Simulation summary

Calculations on C$_{13}$HF$_9$N$_2$ [No. 2] with r²SCAN with spin–orbit coupling yield a valence spin splitting of 0.00 meV, a valence spin splitting coefficient α of 0.00 eV Å, a conduction spin splitting of 0.00 meV and a conduction spin splitting coefficient α of 0.00 eV Å.
Calculations on HgK$_2$GeBr$_6$ [No. 146] with r²SCAN with spin–orbit coupling yield a valence spin splitting of 0.00 meV and a conduction spin splitting of 0.00 meV.
Calculations on LiVO$_8$I$_2$ [No. 14] with r²SCAN with spin–orbit coupling yield a valence spin splitting of 0.00 meV, a valence spin splitting coefficient α of 0.00 eV Å, a conduction spin splitting of 0.00 meV and a conduction spin splitting coefficient α of 0.00 eV Å.
With r²SCAN with spin–orbit coupling, we obtain for Ga$_2$SrO$_4$ [No. 14] a valence spin splitting of 0.00 meV, a valence spin splitting coefficient α of 0.00 eV Å, a conduction spin splitting of 0.00 meV and a conduction spin splitting coefficient α of 0.00 eV Å.